Computed values

Crystal, Space group, Theory, Remark, Result
Zr2GaLu3F20, P1, DFT-r2SCAN, without LO-TO splitting, highest Γ-point phonon frequency 621 cm⁻¹
IrThGe, Pnma, "r²SCAN, from the Fermi surface", -, mean plasma frequency 3.15 eV